1. ZrNbAs [Pmmn]: DFT-r2SCAN interband ε_2 at 0.5 eV 78, interband ε_2 at 0.75 eV 52, interband ε_2 at 1 eV 34, interband ε_2 at 1.25 eV 27, interband ε_2 at 1.5 eV 27, interband ε_2 at 2 eV 22
2. ZnInGaTe2Se2 [P1, #1]: r2SCAN+rVV10 zz component of the Zn electric-field-gradient tensor in its principal axis system -0.80 ×10²¹ V/m², zinc electric field gradient (EFG) asymmetry parameter 0.48, magnitude of e²qQ/h at the Zn site 2.37 MHz, highest NQR transition frequency for Zn 0.683 MHz, zz component of the In electric-field-gradient tensor in its principal axis system 0.73 ×10²¹ V/m², indium electric field gradient (EFG) asymmetry parameter 0.55
3. K2YGaI6 [R3]: r2SCAN+rVV10 zz component of the Y electric-field-gradient tensor in its principal axis system 0.21 ×10²¹ V/m², yttrium electric field gradient (EFG) asymmetry parameter 0.00, zz component of the Ga electric-field-gradient tensor in its principal axis system 0.38 ×10²¹ V/m², gallium electric field gradient (EFG) asymmetry parameter 0.00, magnitude of e²qQ/h at the Ga site 1.58 MHz, highest NQR transition frequency for Ga 0.792 MHz
4. Ca2MgIrO6 [C2/m, #12]: DFT-r2SCAN nearest-neighbour Ir–O distance 1.92 Å, nearest-neighbour Mg–O distance 2.03 Å, nearest-neighbour Ca–O distance 2.32 Å
5. La3Ir2Zn9 [Immm, #71]: DFT-r2SCAN real dielectric function ε_1(633 nm) -4.3, imaginary part of the dielectric constant at a wavelength of 633 nm 16
6. BaCuMnSe3 [Cmcm, #63]: DFT-HSE06 theoretical electronic band gap 0.0 eV
7. YPt2In7 [I4/mmm, #139]: DFT-r2SCAN zz component of the Y electric-field-gradient tensor in its principal axis system 0.16 ×10²¹ V/m², yttrium electric field gradient (EFG) asymmetry parameter 0.00
8. Ni2RhTe3 [P2_1/m, #11]: r2SCAN+rVV10 5p-projected electron count per Te site in the occupied bands 4.2, centre of gravity of the occupied Te 5p states with respect to the Fermi energy -3.86 eV